First-principles data

- ZnSn2SiO5 [P21/c]: r²SCAN+rVV10 formation energy -2.00 eV atom⁻¹
- Bi2VTe5 [Pm]: r²SCAN+rVV10 formation energy -0.32 eV atom⁻¹